Calculated properties

Q: What does r2SCAN give for ordered Mg<sub>0.2</sub>Hg<sub>0.8</sub>S<sub>0.8</sub>Se<sub>0.2</sub> [R3m] (biaxially strained by +0.8% in the (0001) plane)?
A: The lattice constant a is 4.237 Å, the lattice constant c is 50.70 Å, the density is 6.535 g/cm³, the mean distance to the nearest neighbour is 2.551 Å, the shortest distance from Mg to its first shell of neighbours is 2.453 Å and the longest distance from Mg to its first shell of neighbours is 2.568 Å.

Q: What does PET-OMAD-S (machine-learned potential) give for ordered In<sub>0.5</sub>Ga<sub>0.5</sub>N [R-3m] (biaxially strained by +1.6% in the (10-10) plane, cell otherwise fixed)?
A: The energy relative to the unstrained cell is 7.533 meV/atom and the mean in-plane stress, positive in tension is 6.539 GPa.

Task: estimate the SCAN result for MgTiNi<sub>2</sub> [Fm-3m].
Answer: volume 13.2 Å³/atom

Q: What does PBEsol give for ordered Sn<sub>0.5</sub>Ge<sub>0.5</sub>Se<sub>2</sub> [P-42c]?
A: The volume is 28.2 Å³/atom.

Task: estimate the HSE06 result for CsCaSb [P4/nmm] (in the unit cell of CsSrSb).
Answer: calculated smallest direct gap 1.939 eV

Q: What does PET-OMAD-S (machine-learned potential) give for LiTiPdIn [F-43m]?
A: The longitudinal speed of sound in a polycrystal is 4.813 km/s, the transverse speed of sound in a polycrystal is 2.471 km/s and the elastic Debye temperature is 329.6 K.

Q: What does r2SCAN give for Na2LiRhCl6 [R3] (-0.8% uniaxial strain along [0001])?
A: The static dielectric constant is 5.5.

Task: estimate the HSE06 result for L11 PdAg.
Answer: volume 16.4 Å³/atom